Simulation summary

Calculations on an interstitial potassium atom (K_i) in bromellite (BeO) with r2SCAN meta-GGA (remark: a lower state may be missing) yield a unpaired electrons (charge +1) of 0.0, a unpaired electrons (charge 0) of 1 and a local moment on the K atom (charge 0, in its PAW sphere) of 0.00 μB.

Calculations on interstitial Zn in C [Fd-3m] with r2SCAN meta-GGA (remark: the spin is unsure; a lower state may be missing) yield a unpaired electrons (charge +2) of 0.0, a unpaired electrons (charge 0) of 0.0, a unpaired electrons (charge -1) of 1, a unpaired electrons (charge -2) of 0.0 and a local moment on the Zn atom (charge -1, in its PAW sphere) of 0.02 μB.

Calculations on a chromium-for-indium substitution (CrIn) in tetragonal ordered In0.5Al0.5P [P-4m2, no. 115] with r2SCAN meta-GGA yield a unpaired electrons (charge +1) of 2, a unpaired electrons (charge 0) of 3, a unpaired electrons (charge -1) of 4, a unpaired electrons (charge -2) of 5, a local moment on the Cr atom (charge +1, in its PAW sphere) of 2.34 μB and a local moment on the Cr atom (charge 0, in its PAW sphere) of 2.84 μB.

With r2SCAN meta-GGA, we obtain for a boron-for-antimony substitution (BSb) in cubic ordered AlSb0.125As0.875 [F-43m, no. 216] (ordered phase of the alloy) a unpaired electrons (charge -1) of 1, a unpaired electrons (charge -2) of 0.0 and a local moment on the B atom (charge -1, in its PAW sphere) of 0.17 μB.

Calculations on a carbon-for-fluorine substitution (CF) in fluorite CaF2 with r2SCAN meta-GGA (remark: the spin is unsure) yield a unpaired electrons (charge +5) of 0.0, a unpaired electrons (charge +3) of 0.0, a unpaired electrons (charge +2) of 1, a unpaired electrons (charge +1) of 2, a unpaired electrons (charge -1) of 2 and a unpaired electrons (charge -2) of 1.

With r2SCAN+rVV10, we obtain for a vanadium-for-indium substitution in cubic ordered In0.75Al0.25As [P-43m, no. 215] (ordered phase of the alloy) a unpaired electrons (charge +1) of 1, a unpaired electrons (charge 0) of 2, a local moment on the V atom (charge +1, in its PAW sphere) of 1.40 μB and a local moment on the V atom (charge 0, in its PAW sphere) of 1.95 μB.

With r2SCAN+rVV10, we obtain for Hf on Mg's site in Mg3CdTe4 [P-43m] (an ordered alloy) (remark: the spin is unsure) a unpaired electrons (charge +2) of 0.0, a unpaired electrons (charge +1) of 1, a unpaired electrons (charge -1) of 1, a local moment on the Hf atom (charge +1, in its PAW sphere) of 0.61 μB and a local moment on the Hf atom (charge -1, in its PAW sphere) of 0.62 μB.

Calculations on a chromium-for-zirconium substitution (CrZr) in orthorhombic perovskite ZrPbO3 [Pbam, no. 55] with r2SCAN meta-GGA yield a unpaired electrons (charge +2) of 0.0, a unpaired electrons (charge +1) of 1, a unpaired electrons (charge 0) of 2, a unpaired electrons (charge -1) of 3, a unpaired electrons (charge -4) of 4 and a local moment on the Cr atom (charge +1, in its PAW sphere) of 1.04 μB.

Calculations on a cerium-for-molybdenum substitution (CeMo) in rhombohedral MoS2 with r2SCAN+rVV10 (remark: the spin is unsure) yield a unpaired electrons (charge -1) of 1, a unpaired electrons (charge -2) of 0.0 and a local moment on the Ce atom (charge -1, in its PAW sphere) of 0.12 μB.

With r2SCAN meta-GGA, we obtain for a scandium-for-aluminum substitution (ScAl) in monoclinic ordered Ga0.125Al0.875N [Cm, no. 8] (atomically ordered alloy, substitution at the 2a Wyckoff site, 4 neighbouring N atoms, average site–N distance 1.90 Å) a unpaired electrons (charge +1) of 1 and a unpaired electrons (charge 0) of 0.0.

With r2SCAN meta-GGA, we obtain for Ag on Sc's site in cubic Sc2O3 [Ia-3] (on the 8a site with 6 O neighbours at a mean 2.12 Å) (remark: the spin is unsure) a unpaired electrons (charge +2) of 0.0, a unpaired electrons (charge +1) of 1, a unpaired electrons (charge -1) of 1, a unpaired electrons (charge -2) of 0.0, a local moment on the Ag atom (charge +1, in its PAW sphere) of 0.29 μB and a local moment on the Ag atom (charge -1, in its PAW sphere) of 0.46 μB.

With r2SCAN meta-GGA, we obtain for Ba on Si's site in ZrSiO4 [I41/amd] a unpaired electrons (charge +3) of 1, a unpaired electrons (charge +1) of 1, a unpaired electrons (charge 0) of 0.0, a unpaired electrons (charge -1) of 1, a unpaired electrons (charge -2) of 0.0 and a local moment on the Ba atom (charge +3, in its PAW sphere) of 0.00 μB.

With r2SCAN meta-GGA, we obtain for an interstitial nitrogen atom (N_i) in argutite (GeO2) (remark: the spin is unsure; a lower state may be missing) a unpaired electrons (charge +3) of 0.0.

Calculations on interstitial Pt in ferroelectric LiTaO3 [R3c] with r2SCAN meta-GGA (remark: the spin is unsure; a lower state may be missing; the guest may have taken a host atom's site) yield a unpaired electrons (charge +6) of 2, a unpaired electrons (charge +5) of 1, a unpaired electrons (charge +4) of 0.0, a unpaired electrons (charge +2) of 0.0, a local moment on the Pt atom (charge +6, in its PAW sphere) of 0.55 μB and a local moment on the Pt atom (charge +5, in its PAW sphere) of 0.34 μB.

With r2SCAN+rVV10, we obtain for a bismuth-for-gallium substitution (BiGa) in zinc-blende GaSb [F-43m, no. 216] a unpaired electrons (charge +2) of 0.0, a unpaired electrons (charge +1) of 1, a unpaired electrons (charge 0) of 0.0 and a local moment on the Bi atom (charge +1, in its PAW sphere) of 0.00 μB.

With r2SCAN+rVV10, we obtain for an interstitial potassium atom (K_i) in orthorhombic GeAsSe [Pnna, no. 52] (remark: a lower state may be missing) a unpaired electrons (charge +1) of 0.0 and a unpaired electrons (charge 0) of 1.

Calculations on an interstitial manganese atom (Mn_i) in FeSi-type RuSi with r2SCAN meta-GGA (remark: a lower state may be missing) yield a unpaired electrons (charge +3) of 0.0, a unpaired electrons (charge -1) of 4 and a local moment on the Mn atom (charge -1, in its PAW sphere) of 1.28 μB.

With r2SCAN meta-GGA, we obtain for As on O's site in bixbyite In2O3 [Ia-3] a unpaired electrons (charge +7) of 0.0.

Calculations on a manganese-for-hafnium substitution (MnHf) in ordered Hf0.5Zr0.5O2 [P-1, no. 2] (ordered phase of the alloy) with r2SCAN meta-GGA yield a unpaired electrons (charge +2) of 1, a unpaired electrons (charge +1) of 2, a unpaired electrons (charge 0) of 3, a unpaired electrons (charge -1) of 4, a unpaired electrons (charge -2) of 5 and a local moment on the Mn atom (charge +2, in its PAW sphere) of 2.58 μB.

Calculations on Na on Ga's site in GaAl3P4 [P-43m] (an ordered alloy) with r2SCAN meta-GGA (remark: the spin is unsure) yield a unpaired electrons (charge +1) of 3, a unpaired electrons (charge 0) of 2, a unpaired electrons (charge -1) of 1, a unpaired electrons (charge -2) of 0.0, a local moment on the Na atom (charge +1, in its PAW sphere) of 0.02 μB and a local moment on the Na atom (charge 0, in its PAW sphere) of 0.02 μB.

With r2SCAN+rVV10, we obtain for Na on Ga's site in GaAlSb2 [P-4m2] (an ordered alloy) (remark: the spin is unsure) a unpaired electrons (charge -1) of 1, a unpaired electrons (charge -2) of 0.0 and a local moment on the Na atom (charge -1, in its PAW sphere) of 0.01 μB.

With r2SCAN meta-GGA, we obtain for a barium-for-boron substitution (BaB) in cubic BAs [F-43m, no. 216] a unpaired electrons (charge +1) of 0.0, a unpaired electrons (charge 0) of 1, a unpaired electrons (charge -1) of 0.0 and a local moment on the Ba atom (charge 0, in its PAW sphere) of 0.02 μB.

Calculations on a barium-for-cadmium substitution (BaCd) in cubic CdTe with r2SCAN+rVV10 yield a unpaired electrons (charge +1) of 1 and a unpaired electrons (charge 0) of 0.0.

With r2SCAN+rVV10, we obtain for a boron-for-arsenic substitution (BAs) in tetragonal ordered AlSb0.5As0.5 [P-4m2, no. 115] (ordered phase of the alloy) a unpaired electrons (charge 0) of 0.0, a unpaired electrons (charge -1) of 1 and a unpaired electrons (charge -2) of 0.0.